Simulation summary

The Rh(Hf) defect in HZO (HfZrO4) (Pc) (polar orthorhombic phase, Hf and Zr in alternate (001) planes, charge +1, spin 1, about C1 symmetry, nucleus: Zr with 7 O at 2.03 to 2.33 Å, 3.4 Å from the atom with the most spin) was studied in PBEsol on HSE06 geometries (remark: not checked against measurements; the sign means little, as η is near 1), where its quadrupole coupling eQVzz/h of ⁹¹Zr equals -25.7 MHz.

Nb(Zr)-O(i) in monoclinic zirconium oxide (P2_1/c) (charge -2, spin 1/2, about C1 symmetry, nucleus: Zr with 7 O at 2.05 to 2.38 Å, 3.42 Å from the atom with the most spin) was studied in hybrid DFT (HSE06) (remark: not checked against measurements), where its quadrupole coupling eQVzz/h of ⁹¹Zr equals -32.4 MHz and its field-gradient asymmetry η equals 0.55.